r²SCAN+rVV10 gives a free-standing (112) slab of tetragonal (P42/nmc) ZrO₂ with 16 cation layers (3.6 x 3.6 x 5.2 Å reference cell for hkl, uncovered surfaces) (remark: not checked against measurements) an effective coordination number (ECoN) of cation layer 7, counted from the surface (average of the two surfaces) of 6.7 and an effective coordination number (ECoN) of cation layer 8, counted from the surface (average of the two surfaces) of 6.6.
r²SCAN+rVV10 gives a free-standing (101) film of 8 cation layers cut from polar orthorhombic (Pca21) HfO2 (polar axis c, with 3 H2O taken up on each face per 36 Å² cell) (remark: not checked against measurements; it may have no barrier to the lower form; only metastable) an effective coordination number in cation layer 7, counted from the positively polarized surface of 6.7 and an effective coordination number in cation layer 8, counted from the positively polarized surface of 6.5.